crystal & space group & theory & remark & ΔH_mix relative to CaLaCoCu (Amm2) and LiLaCoCu (Amm2) [meV per atom] \\
\hline
Ca2Co3Cu3La3Li & C2 & optB88-vdW & doubtful: it includes the strain energy of another functional's geometry & 13.45 \\